Calculated properties

crystal	symmetry	case	method	mean distance to the nearest neighbour [Å]	shortest distance from In to its first shell of neighbours [Å]	longest distance from In to its first shell of neighbours [Å]
GaInPSb	P3m1	-3% biaxial strain in the (0001) plane, other dimensions held	DFT (r2SCAN)	2.513	2.519	2.695